At the DFT-r2SCAN level, a hydroxyl's O at interstitial H (charge -1; with two electrons trapped on metals) in amorphous InGaZnO4 of low density (5.53 g/cm³) (remark: such values missed their lab check; a learned potential made the glass; some sites may ionize in a larger cell; some sites aren't minima in HSE06; most sites include a lasting rearrangement of the glass; most sites are probably less stable than at charge +1) shows a size of the quadrupole coupling C_Q of ¹⁷O (mean over the 3 sites where it's bonded to 3 In) of 5.34 MHz, a ¹⁷O C_Q magnitude (mean of the 4 sites with 1 In and 1 Ga neighbors) of 6.32 MHz, a size of the quadrupole coupling C_Q of ¹⁷O (mean over the 3 sites where it's bonded to 1 In, 1 Ga and 1 Zn) of 5.45 MHz and a ¹⁷O C_Q magnitude (mean of the 3 sites with 1 In and 1 Zn neighbors) of 5.75 MHz.